DFT results

fluorinated (001) surface of monoclinic HfO$_{2}$ with a bridging F coverage of 7.6 nm⁻², surface Hf atom (bonded to 4 O, 2 F and H, and to C of the adsorbate; 1.0 Å below the adsorbate-free surface's top heavy atom) beside intact adsorbed ZnEt2, areal coverage of 0.95 per square nanometer by PBEsol ΔSCF on r2SCAN+rVV10 geometries (remark: its lab check passed, but had no case like this; one of several forms of this termination; the surface is metastable, as it has a lower form; its calibration, in a metal, may not carry over; less sure for a transition metal in a compound) → Hf 4f7/2 BE (vs. E$_{vac}$ of the adsorbate-free surface, one-point calibration to experiment) 22.31 eV